Simulation summary

rSCAN gives Mg3ZnS4 (Pm-3m) a calculated smallest direct gap of 0.859 eV.
HSE06@PBE gives B2NP (P-6m2, #187) a calculated smallest direct gap of 0.682 eV.
GW (G0W0@PBE) predicts that GaInS2 (P-6m2, #187) (+4.5% biaxial strain in the (0001) plane) has a calculated smallest direct gap of 0.921 eV.
r²SCAN+D3(BJ) predicts that ZnSn5O6 (Pmm2, #25) (+2% uniaxial strain along [010], other dimensions held) has a calculated smallest direct gap of 1.676 eV.
RPBE predicts that GeZrSi2O8 (I-4m2) has a calculated smallest direct gap of 1.614 eV.
HSE06 hybrid DFT gives Ta2ScLaSe8 (Cm, #8) a calculated smallest direct gap of 1.244 eV.
HSE03 predicts that GaSc5N6 (P2/m, #10) (on the lattice of Sc5InN6) has a calculated smallest direct gap of 1.176 eV.
GLLB-SC gives HfCs2S3 (P2_1/m, #11) (-2.25% uniaxial strain along [001], other dimensions held) a calculated smallest direct gap of 3.015 eV.